Calculated properties

(101) La2Rh2Pd surface (P4/mbm, tetragonal), 6.9 Å thin film / MS-B86bl / electronic density of states near the Fermi level (within about 0.2 eV) 0.335 states/eV per atom
(110) Ra2YMoO6 surface (Fm-3m, cubic), 6.0 Å thin film / DFT-r2SCAN / electronic density of states near the Fermi level (within about 0.2 eV) 0.580 states/eV per atom
Ti2Se3 (P21/m) / r2SCAN+D3(BJ) / electronic density of states near the Fermi level (within about 0.2 eV) 0.443 states/eV per atom
AuCu2In4, (100)-oriented film, around 11 Å in thickness, indices relative to the ordered structure's axes, outermost In exchanged for Ag / DFT-PBEsol (remark: doubtful) / electronic density of states near the Fermi level (within about 0.2 eV) 0.446 states/eV per atom
(110) MgAgCuIn surface (F-43m, cubic), 6.9 Å thin film / DFT-HSE06 (remark: doubtful) / electronic density of states near the Fermi level (within about 0.2 eV) 0.300 states/eV per atom
(010) Hf6In5Sb surface (Cmmm, orthorhombic), 13.2 Å thin film / DFT-HSE06 / electronic density of states near the Fermi level (within about 0.2 eV) 0.541 states/eV per atom
(010) La6P5S surface (C2/m, monoclinic), 12.6 Å thin film / DFT-r2SCAN / electronic density of states near the Fermi level (within about 0.2 eV) 0.278 states/eV per atom
NbRu3Ge2 (P4/mmm), (110) surface, 6.3 Å film / DFT-r2SCAN / electronic density of states near the Fermi level (within about 0.2 eV) 0.457 states/eV per atom
SrCaAuZn (Amm2), (010) surface, 8.6 Å film / DFT-r2SCAN / electronic density of states near the Fermi level (within about 0.2 eV) 0.683 states/eV per atom
Zr2O, (010)-oriented film, around 8 angstroms thick, outermost zirconium swapped out for titanium / PBEsol+U / electronic density of states near the Fermi level (within about 0.2 eV) 0.543 states/eV per atom / spin polarization near E_F 22.20 % / largest single-site spin moment (m_max) 1.289 μ_B
(100) MgZr2In surface (I4/mmm, tetragonal), 6.5 Å thin film / r2SCAN+SOC / electronic density of states near the Fermi level (within about 0.2 eV) 1.226 states/eV per atom
RhPt (I41/amd), (110) surface, 9.5 Å film / r2SCAN+SOC / electronic density of states near the Fermi level (within about 0.2 eV) 1.589 states/eV per atom
(110) Rb2LaOsO6 surface (Fm-3m, cubic), 6.0 Å thin film / DFT-HSE06 / electronic density of states near the Fermi level (within about 0.2 eV) 0.403 states/eV per atom
Ir2Si (Pnma), (010) surface, 8.0 Å film / DFT-r2SCAN / electronic density of states near the Fermi level (within about 0.2 eV) 0.750 states/eV per atom
MgZrNi2, (010)-oriented film, around 10 Å in thickness, indices relative to the ordered structure's axes, outermost Mg exchanged for Cd / DFT-PBEsol / electronic density of states near the Fermi level (within about 0.2 eV) 0.801 states/eV per atom
(110) LaYAgZn surface (P4mm, tetragonal), 10.2 Å thin film / DFT-HSE06 / electronic density of states near the Fermi level (within about 0.2 eV) 0.741 states/eV per atom
(110) NbFe2In surface (Fm-3m, cubic), 4.3 Å thin film / r2SCAN+SOC / electronic density of states near the Fermi level (within about 0.2 eV) 1.044 states/eV per atom / largest single-site spin moment (m_max) 2.746 μ_B / largest orbital moment magnitude on any atom 0.065 μ_B
(10-10) GaAl2C surface (P63/mmc, hexagonal), 7.9 Å thin film / DFT (LDA) / electronic density of states near the Fermi level (within about 0.2 eV) 0.136 states/eV per atom
Pt2Ga2Al (P-3m1) / rev-vdW-DF2 / electronic density of states near the Fermi level (within about 0.2 eV) 0.216 states/eV per atom
(010) WIrO4 surface (Cmmm, orthorhombic), 6.7 Å thin film / DFT-PBEsol / electronic density of states near the Fermi level (within about 0.2 eV) 0.812 states/eV per atom
(100) Hf3RhCo2 surface (Cmmm, orthorhombic), 4.5 Å thin film / optPBE-vdW / electronic density of states near the Fermi level (within about 0.2 eV) 0.833 states/eV per atom
(001) Zr3NbN3 surface (Cmcm, orthorhombic), 4.6 Å thin film / r2SCAN+SOC / electronic density of states near the Fermi level (within about 0.2 eV) 0.429 states/eV per atom
(110) MnAuAg surface (I4mm, tetragonal), 9.4 Å thin film / DFT-PBEsol / electronic density of states near the Fermi level (within about 0.2 eV) 0.521 states/eV per atom / spin polarization near E_F -37.30 % / largest single-site spin moment (m_max) 4.067 μ_B
Y5Ru4Ga (P4/mmm) / r2SCAN+SOC (remark: doubtful) / electronic density of states near the Fermi level (within about 0.2 eV) 0.633 states/eV per atom
(10-10) PdAuSb2 surface (P-3m1, trigonal), 14.7 Å thin film / DFT-HSE06 / electronic density of states near the Fermi level (within about 0.2 eV) 0.368 states/eV per atom
(10-10) SrPd2Ga surface (P63/mmc, hexagonal), 3.8 Å thin film / SOGGA / electronic density of states near the Fermi level (within about 0.2 eV) 0.564 states/eV per atom
ZrTaRu, (110) film, about 11 Å thick / DFT-PBEsol / electronic density of states near the Fermi level (within about 0.2 eV) 0.839 states/eV per atom
Mg4CuZn (I422, tetragonal) / PBEsol+D3(BJ) (remark: doubtful) / electronic density of states near the Fermi level (within about 0.2 eV) 0.314 states/eV per atom
Zr2PdGe2 (P4/mbm, tetragonal) / DFT-PBEsol (remark: doubtful: the average over energy may be far from the value at the Fermi level itself, and can even change the other way) / electronic density of states near the Fermi level (within about 0.2 eV) 0.473 states/eV per atom
AuSn4, (001)-oriented film, around 10 angstroms thick, outermost tin swapped out for antimony / optB86b-vdW / electronic density of states near the Fermi level (within about 0.2 eV) 0.347 states/eV per atom
D03 Ta3W (Fm-3m), (110) surface, 9.2 Å film / MGGAC / electronic density of states near the Fermi level (within about 0.2 eV) 1.008 states/eV per atom
NiCu5Al4 (Cm, monoclinic) / DFT-HSE06 / electronic density of states near the Fermi level (within about 0.2 eV) 0.231 states/eV per atom